Simulation summary

With r²SCAN+rVV10, we obtain for the etch step (*O)2SiF2 + HCl(g) + NH3(g) → (*O)SiClF2 + *OH + NH3(g) (HCl breaking the Si-O back bond, with NH3 as the proton's relay) on SiO₂(0001) (α-quartz, 9.7 geminal SiOH/nm²) (lateral cell size: 1.44 nm²) (remark: the saddle covers only a later part of the step; charges from the smooth valence density) a Bader charge on the reacting O in the TS of -1.53 e, a Bader charge on the reacting Si in the TS of 3.21 e, a Bader charge on the reacting Cl in the TS of -0.73 e and a Bader charge on the reacting N in the TS of -1.29 e.